First-principles data

Compound	Space group	Case	Functional	Remark	Result
rhombohedral Ba2ScTaS6 (11-20)	R-3, no. 148	film thickness 7.1 Å	HSE	-	E_vac − E_VBM 6.53 eV
orthorhombic PdNi3 (100)	Pmmn, no. 59	film thickness 6.2 Å	DFT-LDA	doubtful: it includes the strain energy of another functional's geometry	surface energy per unit area 2.43 J/m2
tetragonal YCo2B2	I4/mmm, no. 139	Mn_Co, 1/10 substitution	GGA-PBEsol	-	ΔE_sub 0.66 eV
orthorhombic K2Au2GeSe4 (010)	Fddd, no. 70	film thickness 7.0 Å	PET-MAD-S 1.6 (machine-learned potential)	-	surface energy per unit area 0.21 J/m2